Computed values

Al$_{2}$InO$_{6}$Sc (space group P2$_{1}$/c), biaxial ε$_{∥}$ = +0.5%, (001) plane by PBE → unit-cell edge length a 8.553 Å, unit cell dimension b 5.162 Å, c lattice constant 5.145 Å, mass per unit volume 4.536 g/cm^3, mean NN distance 1.852 Å, distance from oxygen to the closest atom in its first coordination shell 1.780 Å
S$_{3}$Te$_{5}$W$_{4}$ (space group Pm), uniaxial strain ε = +1% along [010] by r²SCAN+D3(BJ) → unit-cell edge length a 5.995 Å, unit cell dimension b 3.391 Å, c lattice constant 14.23 Å, mass per unit volume 8.467 g/cm^3, mean NN distance 2.578 Å, distance from tungsten to the closest atom in its first coordination shell 2.393 Å
LaLuO$_{3}$ (space group P3m1) by PBE → unit-cell edge length a 3.786 Å, c lattice constant 17.96 Å, mass per unit volume 8.089 g/cm^3, mean NN distance 2.331 Å, distance from oxygen to the closest atom in its first coordination shell 2.188 Å, distance from O to its farthest first-shell neighbor 3.157 Å
Nb3VSe4Te4 (space group P3m1) by PBE+D3(BJ) → unit-cell edge length a 3.495 Å, c lattice constant 25.26 Å, mass per unit volume 7.182 g/cm^3, mean NN distance 2.659 Å, distance from niobium to the closest atom in its first coordination shell 2.600 Å, distance from Nb to its farthest first-shell neighbor 2.771 Å